DFT results

We ran GGA-PBEsol on rutile TiO2 with 2 Ti replaced by Al and 1 oxygen vacancy in a supercell of 8 formula units (most stable of the arrangements considered, (101) epilayer, +2% equibiaxial strain, symmetry P1, directions of the ideal rutile lattice, one domain at 0 K, strain held constant) (remark: the same calculation in r2SCAN+rVV10 missed its lab check; the cell is polar, so this may be a frozen ferroelectric's response; r2SCAN+rVV10 missed a lab check of how strain shifts anatase's soft mode; undoped rutile TiO2 comes out much too soft) and found that its out-of-plane polarization change ΔP⊥ under a field of 1 MV/cm applied in the softer sense is 6.54 μC cm⁻² and its volumetric energy storage density (ESD) at 1 MV/cm across the film thickness in the softer bias polarity is 3.27 J/cm³. We ran r2SCAN+rVV10 with PBEsol's Born charges and ε∞ on Zr-alloyed SrTiO3 perovskite with 1 Zr on the Ti sublattice per 4 formula units ((110)-oriented film under +2% epitaxial strain, P1 symmetry, pseudocubic axes a ≤ b, monodomain at 0 K and fixed strain) (remark: this method missed its lab check; for one orientation of the dopants; the field probably drives it into or near another form; the cell is polar, so this may be a frozen ferroelectric's response; r2SCAN+rVV10 missed a lab check of how strain shifts anatase's soft mode; omits the quantum motion that keeps real SrTiO3 non-polar) and found that its out-of-plane polarization change ΔP⊥ under a field of 1 MV/cm applied in the softer sense is 18.50 μC cm⁻² and its volumetric energy storage density (ESD) at 1 MV/cm across the film thickness in the softer bias polarity is 9.03 J/cm³.